- MgScGaO₄ (Imma), neutral vacancy on the Ga sublattice, periodic cell with 28 atoms: rSCAN net spin moment of the cell 3 μB, largest spin moment on one atom 0.431 μB
- GaP, Pb-for-Ga substitution, substituted fraction x = 1/16: vdW-DF net spin moment of the cell 0.925 μB, largest spin moment on one atom 0.136 μB
- KFeSe₂ (C2/c), Co-for-Fe substitution, substituted fraction x = 1/8: GGA-PBEsol net spin moment of the cell 1 μB, largest spin moment on one atom 2.617 μB
- willemite-II Si₃N₄, C-for-N substitution, x_C = 6.25%: r2SCAN+D4 net spin moment of the cell 1 μB, largest spin moment on one atom 0.386 μB